First-principles data

Crystal	Space group	System	Method	Remark	Result
Hf2Si (dihafnium silicide)	No. 140	Si_Hf-V_Hf pair	PBEsol + transition-state theory with r2SCAN vibrations	the same calculation in r2SCAN missed its lab check on diffusion in compounds	log₁₀ of the defect's own diffusivity parallel to c (cm²/s, not multiplied by defect concentration) at 300 °C -17.9
amorphous InGaZnO4 generated with a cooling rate of 270 K/ps	-	O atom (of a hydroxyl; neighbours Zn at 2.09 Å (which has 4 O), In at 2.18 Å (5 O), In at 2.23 Å (5 O); H at 1.027 Å; 1.03 Å from the defect) at interstitial H (charge +1; as a hydroxyl; nearest metals In at 2.4 Å, In at 2.6 Å, Zn at 2.8 Å, Zn at 2.8 Å and Ga at 2.8 Å)	LAK ΔSCF on r2SCAN geometries	a learned potential made the glass; without the cell's charged background, about 0.2 eV higher per unit of positive charge	O 1s core-level shift (CLS) from the mean O binding energy in the pristine film 1.37 eV
a-SiO2 (4.1 OH/nm²)	-	MoCl5 adsorbed on a full inhibitor layer of (3-aminopropyl)triethoxysilane (bound by APTES + H* → SiC7H18NO2* + C2H6O; 1.4 per nm²), less one molecule per cell,, 1.45 nm² supercell	rev-vdW-DF2//r2SCAN+rVV10	not checked against measurements; one patch of a glass that a learned potential made; the slab has a lower form	non-dissociative adsorption energy (negative if bound) -1.26 eV
HF adsorbed on silicon (100)-(2×1) terminated with one F per dimer atom	-	non-dissociative adsorption, θ = 0.85 nm⁻²	HSE06-D3//r2SCAN+rVV10	not checked against measurements	adsorption energy (negative if bound) -0.32 eV